According to MACE-MPA-0 (machine-learned potential), neutral antisite Pt on the Ir sublattice (Pt_Ir) in Ga₂PtIrBa [P4/nmm] (30-atom supercell, referenced to the pure elements) has a formation energy of -0.81 eV.

According to DFT (r2SCAN), a neutral Rh vacancy (V_Rh) (site 2 of 2) in Rh₆FeNb [P4/mmm] (32-atom supercell, referenced to the pure elements) has a formation energy of 2.53 eV.

At the DFT (PBEsol) level, neutral antisite Hf on the Sc sublattice (Hf_Sc) in HfScLuO₅ [Cmc2₁] (32-atom supercell, referenced to the pure elements) shows a formation energy of 2.31 eV.

According to hybrid DFT (HSE06), a neutral Co vacancy (V_Co) in cubic Laves phase Co₂Sc (supercell of 24 atoms, under scandium-rich conditions) (remark: doubtful: it includes the strain energy of another functional's geometry) has a formation energy of 0.48 eV.

At the SG4 level, neutral antisite Mg on the Pd sublattice (Mg_Pd) in PdMg₄Ba [Pmma] (24-atom supercell, referenced to the pure elements) (remark: doubtful: it includes the strain energy of another functional's geometry) shows a formation energy of 1.90 eV.

According to SevenNet-0 (machine-learned potential), a neutral Au-on-La antisite (7-fold site) in La4Au2Ag3 [P-3m1] (36-atom cell, from the pure elements) has a formation energy of -0.22 eV.

At the DFT (LDA) level, neutral antisite Si on the P sublattice (Si_P) in Cu₄Ca₂Si₃P [P4mm] (40-atom supercell, referenced to the pure elements) (remark: doubtful: it includes the strain energy of another functional's geometry) shows a formation energy of 0.65 eV.

According to DFT (LDA), a neutral O interstitial in MgRh2Al [Fm-3m] (32-atom cell, from the pure elements) (remark: doubtful: it includes the strain energy of another functional's geometry) has a formation energy of -0.95 eV.

According to rVV10, a neutral S vacancy (Vac_S) (site 4 of 4) in VMo₂WS₈ [P-6m2] (36-atom supercell, referenced to the pure elements) has a formation energy of 1.43 eV.

At the DFT (LDA) level, a neutral interstitial He atom (Heᵢ) in Ga₅RuY [P4/mmm] (28-atom supercell, referenced to the pure elements) shows a formation energy of 0.91 eV.

According to DFT (r2SCAN), neutral antisite Ge on the Cd sublattice (Ge_Cd) in Cd₂GeSe₄ [I-42m] (35-atom supercell, referenced to the pure elements) has a formation energy of 1.96 eV.

At the hybrid DFT (HSE06) level, a neutral Nb vacancy (V_Nb) in InNb [I4/mmm] (supercell of 24 atoms, under niobium-rich conditions) (remark: doubtful: it includes the strain energy of another functional's geometry) shows a formation energy of 1.75 eV.

According to DFT (PBEsol), a neutral Al-on-B antisite in Ga2Al3BN6 [R3] (48-atom cell, from the pure elements) has a formation energy of -1.32 eV.

At the hybrid DFT (HSE06) level, a neutral Zn-on-Nb antisite in Ti4Nb4Zn [I4/mmm] (27-atom cell, from the pure elements) (remark: doubtful: it includes the strain energy of another functional's geometry) shows a formation energy of -0.24 eV.

At the DFT (PBEsol) level, a neutral interstitial N atom (Nᵢ) in AlPd₅Sc₂ [Pbam] (32-atom supercell, referenced to the pure elements) shows a formation energy of 0.07 eV.

At the DFT (r2SCAN) level, neutral antisite Ta on the Zr sublattice (Ta_Zr) (site 2 of 4) in AlTa₂Zr₂C₃ [P3m1] (48-atom supercell, referenced to the pure elements) shows a formation energy of 0.21 eV.

According to rVV10, a neutral Zr vacancy (site 2 of 2) in HfZr2TaSe8 [P2/m] (24-atom cell, from the pure elements) has a formation energy of 6.23 eV.

According to DFT (PBEsol), a neutral Sr vacancy (V_Sr) in BiSrAsO₅ [P-1] (32-atom supercell, referenced to the pure elements) has a formation energy of 10.26 eV.

According to r2SCAN+rVV10, a neutral Mn vacancy in Tl2MnSnTe4 [I-42m] (32-atom cell, from the pure elements) (remark: not the ground state) has a formation energy of 2.56 eV.

According to PET-MAD-S 1.6 (machine-learned potential), a neutral In vacancy (V_In) in InCu₄Ca [F-43m] (24-atom supercell, referenced to the pure elements) has a formation energy of 1.60 eV.

At the PET-OMAD-S (machine-learned potential) level, neutral antisite Pt on the Au sublattice (Pt_Au) in AuPt [P4/nmm] (supercell of 36 atoms, under platinum-rich conditions) shows a formation energy of 0.20 eV.

According to PET-OMat-S (machine-learned potential), a neutral Zr vacancy in Zr2MoB6 [P6/mmm] (27-atom cell, from the pure elements) has a formation energy of 3.87 eV.

At the TM level, a neutral Pd vacancy (V_Pd) (4-fold site) in Ga₄Pd₃IrY₂ [P-4m2] (30-atom supercell, referenced to the pure elements) (remark: doubtful: it includes the strain energy of another functional's geometry) shows a formation energy of 1.65 eV.

According to DFT (PBEsol), neutral antisite Zn on the Sn sublattice (Zn_Sn) in Sn₂ZnMg₃O₈ [Imm2] (28-atom supercell, referenced to the pure elements) has a formation energy of 4.44 eV.